Simulation summary

| formula | system | theory | remark | O 1s binding energy shift without final-state effects, relative to the O average in the defect-free film [eV] | ΔE_B(O 1s, initial state) with respect to the same site in the defect-free cell [eV] |
|---|---|---|---|---|---|
| InGaZnO4 (amorphous, quench rate = 270 K/ps) | O atom (neighbours Zn at 1.92 Å (which has 4 O), Zn at 1.95 Å (4 O), Zn at 1.99 Å (4 O), Zn at 2.03 Å (4 O); 3.13 Å from the defect) at an O vacancy (charge +2; the missing O was bonded to 2 In and 2 Zn; nearest metals In at 2.2 Å, In at 2.4 Å, Zn at 2.7 Å, Zn at 2.9 Å and Zn at 3.1 Å) | r2SCAN | not checked against measurements; a learned potential made the glass; without the cell's charged background, about 0.2 eV higher per unit of positive charge; with the core hole its sign may differ | 0.81 | 0.88 |